Computed values

HSE06 predicts that Rh on a lattice site in Si (charge 0, spin 1/2, about C3v symmetry, nucleus: Si with 4 Si at 2.35 to 2.36 Å, 3.79 Å from the atom with the most spin, mean of 3 alike) (remark: sensitive to the k-mesh; the isotropic part lacks core polarization) has a ²⁹Si isotropic hyperfine coupling constant of -23.0 MHz and a ²⁹Si dipolar hyperfine coupling T (A∥ = a_iso + 2T) of -3.54 MHz.